Computed values

r2SCAN gives WTaN$_{2}$ (P-6m2, No. 187) a lattice constant a of 2.902 Å and a lattice constant c of 5.772 Å.

PBE+D3(BJ) gives a neutral vacancy on the iodine sublattice in SbI$_{3}$ (antimony(III) iodide) (P-31m, No. 162) (24-atom cell) a net spin moment of the cell of 0.979 μB and a largest spin moment on one atom of 0.119 μB.

In experiments on ZrO2 (phase not stated), the electron affinity is 2.07 eV. PBE gives the (100) surface of ZrO2 (P42/nmc) (7.2 Å film) an electron affinity of 2.3 eV.

LDA gives a neutral vacancy on the titanium sublattice in TiSiN$_{2}$O (P1, No. 1) (30-atom cell) a mean outward shift of the defect site's first shell of neighbours of 0.233 Å and a largest shift of a host atom of 0.785 Å.

PBE gives the (110) surface of Al$_{2}$NiMn (P4/mmm, No. 123) (4.0 Å film) a work function of 4.5 eV.

GFN1-xTB (tight binding) predicts that Pt substituting for Ti in CuTi2S4 (I41/amd) (1 in 8) has a density of states within about 0.4 eV of the Fermi level of 0.926 states/eV per atom.

r2SCAN predicts that a zinc atom occupying an aluminum lattice site (next to 4 Sb) in ordered AlAs$_{0.25}$Sb$_{0.75}$ (Amm2, No. 38) (1 in 16) has a lattice constant a of 4.245 Å, a lattice constant b of 8.581 Å, a lattice constant c of 12.16 Å, a mean distance from the doped site to its 4 nearest neighbours of 2.599 Å and a change in volume per atom of -0.448 %.

PBE+D3(BJ) gives a two-dimensional (2D) nanosheet of Sb$_{2}$S$_{3}$ (diantimony trisulfide) (C2/m, No. 12) (2 layers) a cleavage energy of 0.3 J/m2.

WC predicts that the (001) surface of orthorhombic palladium monosilicide (12.3 Å film) has a density of states within about 0.2 eV of the Fermi level of 0.438 states/eV per atom.

PBEsol predicts that the (001) surface of ordered Zr$_{0.5}$Ti$_{0.5}$O$_{2}$ (P2/c, No. 13) (7.6 Å film) has a surface energy of 1.1 J/m2.

MACE-MPA-0 (machine-learned potential) predicts that a neutral interstitial copper atom in ordered Zn$_{2}$Sn$_{0.5}$Si$_{0.5}$O$_{4}$ (I-4, No. 82) (28-atom cell, from the pure elements) has a formation energy of 2.1 eV.

LDA predicts that a two-dimensional (2D) nanosheet of Sc$_{2}$Ge$_{2}$S$_{5}$ (P-3m1, No. 164) (1 layer) has an electron affinity of 5.3 eV.

PBE gives hexagonal diyttrium dioxide sulfide a formation energy of -3.2 eV/atom.

rSCAN gives PbFe$_{8}$SbAs$_{2}$ (I4mm, No. 107) a magnetic moment of 1.8 μB/atom.

PBE predicts that a magnesium atom occupying a sodium lattice site (6-fold site) in Na$_{2}$FeO$_{4}$ (sodium ferrate(VI)) (Cmcm, No. 63) (25% Mg) has a net spin moment of the cell of 3 μB and a largest spin moment on one atom of 0.899 μB.

HSE06@PBE gives a sheet of monoclinic InSe (C2/m) (1 layer) an ionization potential of 5.8 eV.

r2SCAN predicts that a neutral S vacancy (next to 2 Mo and 1 Re) in MoReS2Te2 (Imm2) (24-atom cell) has a mean outward shift of the defect site's first shell of neighbours of -0.043 Å and a largest shift of a host atom of 0.070 Å.

PBE predicts that Li$_{2}$GeSeS$_{2}$ (Cc, No. 9) has a formation energy of -0.9 eV/atom.

MACE-MPA-0 (machine-learned potential) gives a neutral vacancy on the aluminum sublattice (site 1 of 6) in Al$_{6}$P$_{2}$AsSb$_{3}$ (Pmm2, No. 25) (24-atom cell, from the pure elements) a formation energy of 4.1 eV.

PET-OMat-S (machine-learned potential) predicts that Mo substituting for Mn (next to 4 Co and 4 Mn) in inverse Heusler Mn2CoGe (F-43m) (1 in 16) has a substitution energy of 0.7 eV.

MS2 predicts that a (100)-oriented slab of AlGa$_{2}$Ta (about 8 Å thick) has a density of states within about 0.2 eV of the Fermi level of 0.484 states/eV per atom.

PBEsol gives PtNiCo$_{2}$Nb$_{2}$Si$_{4}$ (C222, No. 21) a formation energy of -0.6 eV/atom.

PET-OMAD-S (machine-learned potential) predicts that ordered PbS$_{0.5}$Se$_{0.25}$Te$_{0.25}$ (R3m, No. 160) has a volume of 28 Å³/atom.

PBE predicts that a (001) film of TaC (about 11 Å thick) has a density of states within about 0.2 eV of the Fermi level of 0.348 states/eV per atom.